* RuPtO4 in Cmmm, no. 65: WC wavenumber of the lowest-lying optical phonon at the Brillouin zone centre (negative if imaginary) -70.84 cm⁻¹
* CaZn2O3 in Immm, no. 71: DFT (PBEsol) wavenumber of the lowest-lying optical phonon at the Brillouin zone centre (negative if imaginary) -125.1 cm⁻¹